{"compound": "unsupported 6-cation-layer Hf0.5Zr0.5O2 (101) slab cleaved from the tetragonal P42/nmc phase", "system": "indexed on a 3.6 × 3.6 × 5.2 Å cell, Hf and Zr in alternate planes, bare, doped with 1 Ta for Hf and 1 N for O per 45 Å² cell, dopants in the middle layers", "method": "PBEsol on r2SCAN+rVV10 geometries", "remark": "not checked against measurements; the doped film is only metastable", "incorporation energy of Ta from monoclinic TaON, with monoclinic HfO2 as by-product [eV per Ta]": 0.588, "absolute value of the change in the vacuum potential jump on dopant incorporation [eV]": 0.00}